Formula; Case; Functional; Remark; Result
activated complex through which NH₃ oxidatively adds to W(CO)₅ in the gas phase to yield WH(NH₂)(CO)₅; singlet path; ωB97X-D3(BJ); -; "N-H distance (breaking bond) 1.71 Å; N-H Mayer bond order (breaking bond) 0.22; W-N distance (forming bond) 2.23 Å; W-N Mayer bond order (forming bond) 0.65; W-H distance (forming bond) 1.73 Å; W-H Mayer bond order (forming bond) 0.58"
oxidative addition MoI₄(g) + NH₃(g) → MoH(NH₂)I₄(g); -; ωB97X-D3(BJ); -; "N-H distance (broken bond, in the product) 3.15 Å; N-H Mayer bond order (broken bond, in the product) 0.00; Mo-N distance (new bond in the product) 1.87 Å; Mo-N Mayer bond order (new bond in the product) 1.45; Mo-H distance (new bond in the product) 1.67 Å; Mo-H Mayer bond order (new bond in the product) 0.68"
oxidative addition RhCl(PF₃)(g) + NH₃(g) → RhH(NH₂)Cl(PF₃)(g); -; ωB97X-D3(BJ); a species has a lower, rearranged form; "N-H distance (broken bond, in the product) 2.32 Å; N-H Mayer bond order (broken bond, in the product) 0.03; Rh-N distance (new bond in the product) 1.92 Å; Rh-N Mayer bond order (new bond in the product) 1.09; Rh-H distance (new bond in the product) 1.50 Å; Rh-H Mayer bond order (new bond in the product) 0.90"
gas-phase oxidative addition Ru(acac)2(CO) + NH3 → RuH(acac)2(NH2)(CO); acac: acetylacetonate; ωB97X-D3(BJ); "a species has a lower, rearranged form; the path may end in a higher isomer of the product"; "N-H distance (broken bond, in the product) 3.64 Å; N-H Mayer bond order (broken bond, in the product) 0.05; Ru-N distance (new bond in the product) 1.94 Å; Ru-N Mayer bond order (new bond in the product) 1.06; Ru-H distance (new bond in the product) 1.76 Å; Ru-H Mayer bond order (new bond in the product) 0.40"
transition state of the gas-phase oxidative addition Ru(chd)(CO)2 + NH3 → RuH(NH2)(chd)(CO)2; "singlet path; chd: 1,3-cyclohexadiene"; ωB97X-D3(BJ); -; "N-H distance (breaking bond) 1.66 Å; N-H Mayer bond order (breaking bond) 0.31; Ru-N distance (forming bond) 2.16 Å; Ru-N Mayer bond order (forming bond) 0.65; Ru-H distance (forming bond) 1.59 Å; Ru-H Mayer bond order (forming bond) 0.59"